First-principles data

compound & symmetry & case & method & remark & result \\
\hline
wurtzite GaN co-doped with Ca (4.17% of cation sites) and Ge (4.17% of cation sites) & - & fully relaxed Ga$_{44}$Ca$_2$Ge$_2$N$_{48}$ supercell, one special quasi-random structure & DFT (LDA) & the same calculation in r2SCAN+rVV10 missed its lab check & ordinary component of the high-frequency dielectric tensor, E ⊥ c 5.73; extraordinary component of the high-frequency dielectric tensor, E ∥ c 5.88 \\
alpha-quartz SiO$_2$ & P3$_2$21, no. 154 & substitutional zirconium on the silicon site neighboring substitutional carbon on the silicon site, charge -1, spin 1/2, about C1 symmetry, nucleus: O with 1 C at 1.38 Å and 1 Si at 1.63 Å, 1.38 Å from the atom with the most spin & DFT-HSE06 & a lower, rearranged state exists & oxygen-17 hyperfine interaction tensor eigenvalue closest to zero 0.85 MHz; oxygen-17 hyperfine interaction tensor eigenvalue with the middle absolute value 1.52 MHz; oxygen-17 hyperfine interaction tensor eigenvalue farthest from zero -51.3 MHz; core-polarisation term of the isotropic ¹⁷O HFCC 12.8 MHz \\
AlN (aluminum nitride) & - & substitutional zirconium on the aluminum site neighboring substitutional carbon on the nitrogen site, charge 0, atom: Zr with 1 C at 2.04 Å and 4 N at 2.07 to 2.92 Å, part of the defect & DFT-r2SCAN & - & net Bader charge on Zr in the ground state 2.14 e \\
Ge dangling bond (backed by three O) with P in place of the Ge near the interface of GeO2 on Ge(001) & - & at a depth of 3.6 Å in amorphous GeO$_2$ from interface 2 & HISS & one site in one model; a nearby site is lower; a lower state of another sort isn't counted; not checked against measurements & passivation reaction energy (negative if exothermic) exchanging atoms with black P and Ge (Fermi level at mid-gap of Ge) -1.74 eV \\
NO/fluorinated w-ZnO(10$\bar{1}$0) (11.9 F nm⁻²) & - & molecular adsorption, coverage 0.75 nm⁻² & HSE06-D3//r²SCAN+rVV10 & not checked against measurements; the gap nearly closes, so it's sensitive to the cell and method; the surface is metastable, as it has a lower form & energy of adsorption, negative when adsorption is favorable -0.19 eV \\
diffusion of the pair of substitutional Cl and a vacancy on N sites along the Σ7 (21-30) twin boundary in WC-type TaN & - & - & DFT-PBEsol & not checked against measurements; not relaxed in its magnetic state & point-defect segregation energy from bulk TaN (negative if exothermic) -5.19 eV \\
hexagonal La$_2$O$_3$ & P$\bar{3}$m1, no. 164 & substitutional cobalt on the lanthanum site, charge -1, spin 3/2, about C3v symmetry, nucleus: La with 8 O at 2.35 to 3.24 Å, 5.32 Å from the atom with the most spin & DFT-HSE06 & hardly checked against measurements for such a metal; the isotropic part lacks core polarization & smallest-magnitude principal value of the HFC tensor A(¹³⁹La) 0.84 MHz; middle eigenvalue of the ¹³⁹La hyperfine interaction tensor (ordered by absolute value) 0.84 MHz; lanthanum-139 principal hyperfine constant A$_{zz}$ (largest in magnitude) 1.89 MHz \\
non-crystalline In-Zn oxide of metal composition In:Zn = 2:1 & - & O atom (bonded to 3 In; to 3 In and 1 Zn without the defect; 2.67 Å from the defect) at an O vacancy holding two H (charge 0; as two H on metals; the missing O was bonded to 4 In; nearest metals In at 2.1 Å, In at 2.3 Å, In at 2.4 Å, In at 2.8 Å and Zn at 3.7 Å) & DFT-r2SCAN & such values missed their lab check; a learned potential made the glass & NQCC C_Q for ¹⁷O 4.83 MHz; asymmetry parameter η of the electric field gradient tensor 0.44 \\
adsorbed CH$_2$C(O)O on Ir(100) & - & - & optB88-vdW//rev-vdW-DF2 & the same calculation in rev-vdW-DF2 missed its lab check & energy of formation from CH$_4$(g), H$_2$O(g) and H$_2$(g) 1.70 eV \\
Ge(111) covered by 1 ML H (one per top Ge atom) & - & etch step (*Ge)SiBr3 + H(g) → *Ge• + SiHBr3(g) (H• breaking the last Si-Ge back bond, from the Si side), 1.25 nm² supercell & rev-vdW-DF2//r²SCAN+rVV10 & r2SCAN+rVV10 missed its lab check on barriers; no saddle was found; semilocal DFT tends to lower or remove radicals' barriers & E$_a$,overall (largest rise from any state to a later one, incl. desorption) 0.35 eV \\
single H dopant replacing a host atom 3.6 Å under the Cu(100) surface & - & H at the vacancy edge, cost of creating the vacancy included & rev-vdW-DF2 & this method missed its lab check on pure metals & E$_f$(H_Cu) with μ_H = ½ E(H$_2$, g) and μ_Cu from bulk Cu 1.31 eV; energy of segregation from the corresponding site 5.4 Å deep to this site (negative if favorable) 0.03 eV \\
bixbyite In2O3 & Ia-3 & interstitial N, net spin 2 μB at charge +1 and 1 μB at charge 0 & DD-r²SCAN + one-dimensional multiphonon theory with HSE06 coupling & the host also self-traps holes; such values missed their lab check badly, and real capture can be far faster & direct multiphonon-emission cross section for valence-band hole capture at 300 K, q = 0 3.8e-22 cm² \\